DFT results

Formula; Space group; System; Method; Remark; Result
initially clean Al(110) after adsorption of 1.1 N atoms per nm²; -; 0.90 nm² cell; r²SCAN+rVV10; -; "initial-state mean Bader charge of the surface aluminum atoms that go on to bond 1 added N 0.00 e; q_Al from Bader analysis, averaged over surface Al with 1 bonded added N, after modification 0.69 e; mean interatomic distance, prior to modification, along the Al–Al back bonds that stay intact, for surface Al binding 1 added N 2.806 Å; mean bond distance from surface Al carrying 1 added N to its back-bonded Al neighbors, intact bonds, after modification 2.850 Å"
amorphous In-Ga-Zn oxide (In:Ga:Zn = 3:1:2); -; "O atom (bonded to 1 Ga and 3 Zn; 3.32 Å from the defect) at an O vacancy (charge 0; the missing O was bonded to 1 In, 1 Ga and 2 Zn; nearest metals In at 1.4 Å, Zn at 1.8 Å, Zn at 2.6 Å, Ga at 3.0 Å and Ga at 3.6 Å)"; HSE06 on r²SCAN geometries; "such values missed their lab check; a learned potential made the glass"; ¹⁷O NMR quadrupolar coupling parameter C_Q -2.57 MHz
bromine–antimony neutral-atom pair in isolation; -; lowest electronic state found, classical scattering by the repulsive part of the potential, Br striking Sb at rest, by laboratory energy; scalar-relativistic r²SCAN; not checked against measurements; "nuclear stopping cross-section ε_n at an incident energy of 166 eV 405 eV Å²; nuclear stopping cross-section ε_n at an incident energy of 497 eV 757 eV Å²; nuclear stopping cross-section ε_n at an incident energy of 1656 eV 1400 eV Å²; nuclear stopping cross-section ε_n at an incident energy of 4969 eV 2190 eV Å²"
GaAs; P6₃mc, No. 186; I_2 stacking fault on (0001); r²SCAN; -; "dilatation normal to the fault plane -0.036 Å; electron potential-energy step across the fault, towards the cation face 0.001 eV"
nitrogen at a Σ7 (321)[1̄11] symmetrical tilt grain boundary in body-centered cubic molybdenum; -; interstitial, 2.69 solute atoms per nm²; r²SCAN; -; "minimum N–Mo separation 2.06 Å; Bader charge of the N solute -1.56 e; GB expansion along the plane normal, referenced to the clean GB 0.13 Å"
HfZrO4; Pc; Al on Hf's site next to a vacancy of O, polar orthorhombic phase, Hf and Zr in alternate (001) planes, charge +2, spin 1/2, on the O site with 2 Hf and 2 Zr at a mean 2.19 Å, about C1 symmetry, nucleus: Zr with 7 O at 2.01 to 2.36 Å, 2.36 Å from the atom with the most spin; HSE06; "the isotropic part is numerically unsure by about 3 MHz; the isotropic part lacks core polarization"; "zirconium-91 principal hyperfine coupling (smallest in magnitude) 1.43 MHz; A(⁹¹Zr) principal value (middle in magnitude) 3.26 MHz; A(⁹¹Zr) principal value (largest in magnitude) 3.60 MHz"
gas-phase reaction SiF3(OPh) → SiF3 + OPh; -; -; r²SCAN-D4//PBE0-D3(BJ); not checked against measurements; BDE_298 415.6 kJ/mol
amorphous Al2O3 with 7.2 OH per nm²; -; "reaction O-H* + MoCl5 → O-MoCl4* + HCl at a full inhibitor layer of methanethiol (bound by MeSH + OH* → CH3S* + H2O; 4.5 per nm²), less one molecule per cell,, 1.11 nm² cell"; optB88-vdW//r²SCAN+rVV10; "not checked against measurements; an unconfirmed saddle; one patch of a glass that a learned potential made; the slab has a lower form"; "apparent barrier (transition state vs. separated reactants) 0.34 eV; activation energy from the adsorbed state 2.09 eV; TS energy on the inhibited surface relative to that on the uninhibited surface, each at its best site 1.57 eV"
Si(001)-2×1 with all other surface sites capped by H; -; band of the rock of SiH3 bonded to Ge (2 modes per cell) at the reacting site after the step Si2H6(g) → SiH3* + SiH3* (at neighbouring atoms of two dimers in one row (bare Si and bare Ge)), 2.4 nm² cell; PBEsol; the product may have lower forms; intensity-weighted band center in the harmonic approximation 476 1/cm
N/NiAl(110) with 4.3 N atoms nm⁻² adsorbed on the originally clean surface; -; reaction N(g) → N(surface), 0.92 nm² cell; RPBE//r²SCAN+rVV10; "r2SCAN+rVV10 missed its lab check; a rebuilt layer, which a real surface needn't reach"; mean energy change of the reaction on going from zero to this coverage -4.79 eV
a-Ta₂O₅ slab with 4.7 surface OH per nm²; -; reaction O-H* + HfCpCl3 → O-HfCl3* + CpH (HfCpCl3 = trichloro(cyclopentadienyl)hafnium), 1.27 nm² cell, gas at 10 Pa; transition-state theory on rev-vdW-DF2//r²SCAN+rVV10; "this method missed its lab check on sticking probabilities; includes a surface proton's move; one patch of a glass that a learned potential made; other bonds change too; the slab has a lower form; with estimated vibrations"; "log₁₀ of the net reaction rate per surface site (s⁻¹) at 150 °C, side reactions ignored -2.5; log₁₀ of the net reaction rate per surface site (s⁻¹) at 250 °C, side reactions ignored 0.4; log₁₀ of the net reaction rate per surface site (s⁻¹) at 350 °C, side reactions ignored 1.2; log₁₀ of the net reaction rate per surface site (s⁻¹) at 450 °C, side reactions ignored 0.7"
gas-phase reaction AlHI2 → AlHI + I; -; -; a collision-limit estimate on r²SCAN-D4//PBE0-D3(BJ) with Lindemann falloff; not checked against measurements; log10 of the upper-bound first-order rate constant (s⁻¹) at 300 °C under 100 Pa of N₂ -17.0
YSi; Cmcm, No. 63; 0.2 at.% excess Y; r²SCAN + dilute-defect thermodynamics; "this method missed its lab check on diffusion in compounds; a lower path may exist"; "E_a = E_f + E_m for diffusion along [001] mediated by Si antisite-vacancy pairs at 300 °C, effective value 11.37 eV; Q_2V,eff (∥ c, 300 °C), E_f,2V + E_m,2V 4.91 eV; c-axis effective activation energy for diffusion mediated by Si interstitials at 300 °C, E_f + E_m 5.74 eV"
CCHCCH₂O* → CCHCCHO* + H* on Ru(101̄1); -; -; optB88-vdW//rev-vdW-DF2; not checked against measurements; reaction energy relative to isolated adsorbed species, without coadsorbate interactions -0.31 eV
gas-phase ion-pair formation e⁻ + Ta(NtBu)Br3 → Ta(NtBu)Br2⁺ + Br⁻ + e⁻; -; -; r²SCAN-D4//ωB97X-D3(BJ); not checked against measurements; thermochemical onset at 0 K 8.50 eV
monoclinic Ga₂O₃; -; point defect Oᵢ, charge 0, at a 3-fold site of O, C1 symmetry; RPBE at r²SCAN's lattice; -; O-O bond distance at the defect site 1.453 Å
Si–Si hydrolysis of Si(OH)₃-SiH₃ (silicon cluster model, aqueous, H₃PO₄-assisted); -; 3 further explicit waters, etchant at 1 mol/L, associative path; LC-ωPBE-D3(BJ)/SMD//B3LYP-D4; "this method missed its lab check; in ωB97M-V/SMD it lies below a neighboring minimum, so is no barrier from that side"; G(TS1) − G(separated reactants) for Si–O formation at 25 °C 73.2 kJ/mol
HF on chlorinated r-TiO₂(110) with terminal and bridging Cl densities of 2.6 and 2.6 nm⁻²; -; coverage 0.87 per nm², intact; r²SCAN+rVV10; -; "net atoms-in-molecules (Bader) charge on the adsorbate -0.06 e; vacuum level shift upon adsorption -0.03 eV"
a-SiO₂ slab with 4.1 surface OH per nm²; -; Ge2H6 adsorbed, 1.45 nm² cell; r²SCAN+rVV10; "one patch of a glass that a learned potential made; the slab has a lower form"; "smallest adsorbate–substrate H–H separation 1.80 Å; q_Bader of the adsorbed molecule 0.05 e"
bare NiSi(010), in the setting Pnma, whose b is the shortest axis; -; "C atom (in CH3; bonded to 3 H, and to Si of the surface) of reacted AlHMe2 (split into CH4Al (on Ni and Si) and CH3 (on Si)), coverage 0.89 per nm²"; r²SCAN ΔSCF on r²SCAN+rVV10 geometries; "its lab check passed, but had no case like this; the thin slab distorts; the surface is metastable, as it has a lower form; other products may be lower"; binding energy E_b of the carbon 1s level with respect to the Fermi energy after calibration to one experimental line 283.49 eV
the gas-phase abstraction MoCl5 + CH3 → MoCl4 + CH3Cl; -; -; ωB97X-D3(BJ); -; "Mo Hirshfeld charge (first product) 0.61 e; length of the newly formed C–Cl bond in the second product 1.77 Å; MBO(C–Cl) for the new bond in the second product 0.97; Hirshfeld charge on C in the second product -0.08 e"
gaseous CH3OCH2CH2OCH2; -; -; ωB97M-V//ωB97X-D3(BJ); not checked against measurements; AIE (cation rearranges) 6.13 eV
gas-phase dissociative ionization e⁻ + Nb(NtBu)H2 → NbH2 + NtBu⁺ (rearranged) + 2 e⁻; -; -; B2GP-PLYP-D3(BJ)//ωB97X-D3(BJ); not checked against measurements; thermochemical onset at 0 K 12.05 eV
MoBr₄(ads) on hex. MoSi₂(101̄1) (Si-term.); -; -; rev-vdW-DF2; "this method missed its lab check; the surface itself rearranges"; "adsorption energy, with more negative values meaning stronger binding -3.29 eV; formation energy with Mo(s), HBr(g) and H₂(g) as reference states -4.11 eV"